DFT results

Task: estimate the AM05 result for Ba3SrRh2H10 (Pmm2) (remark: doubtful: it includes the strain energy of another functional's geometry).
Answer: energy of mixing ΔE_mix (reference states: Sr2RhH5 and Ba2RhH5, both in space group I4mm) 6.419 meV atom⁻¹

Q: What does AM05 give for BaSr3Rh2H10 (Pmm2) (remark: doubtful: it includes the strain energy of another functional's geometry)?
A: The energy of mixing ΔE_mix (reference states: Sr2RhH5 and Ba2RhH5, both in space group I4mm) is 6.950 meV atom⁻¹.